Calculations on the (101̄0) facet of Ta₂C (P3̄1m) with r²SCAN yield a surface energy σ of 3.43 J m⁻².
With r2SCAN+rVV10, we obtain for the (101) facet of Sc₂Si (Pnma) a surface energy σ of 1.59 J m⁻².
With r²SCAN, we obtain for the (311̄) facet of verbeekite (PdSe₂) a surface energy σ of 0.61 J m⁻².
With r2SCAN+rVV10, we obtain for the (211) facet of TaW₈ (I4/mmm) a surface energy σ of 4.18 J m⁻².
Calculations on the (110) facet of Al₂PbTe (I4̄2d) with r2SCAN+rVV10 yield a surface energy σ of 0.56 J m⁻².
With r²SCAN, we obtain for the (210) facet of TaFeGe (Pnma) a surface energy σ of 1.75 J m⁻².
Calculations on the (001) facet of Zr₂Ge (I4/mcm) with GGA-PBEsol yield a surface energy σ of 2.11 J m⁻².
With r²SCAN, we obtain for the (100) surface of MgSc2S4 (Fd-3m) (remark: may be polar) a surface energy σ of 0.89 J m⁻².
Calculations on the (211) facet of Mg₆TiO₈ (Fm3̄m) with r²SCAN yield a surface energy σ of 2.05 J m⁻².
Calculations on the (11-3) surface of Sr2YNbO6 (P21/c) with r2SCAN+rVV10 yield a surface energy σ of 1.38 J m⁻².
With r2SCAN+rVV10, we obtain for the (31-42) surface of In3AsSe3 (R3m) a surface energy σ of 0.35 J m⁻².
Calculations on the (211) surface of Pb2ZrTiO6 (Fm-3m) with r²SCAN yield a surface energy σ of 0.95 J m⁻².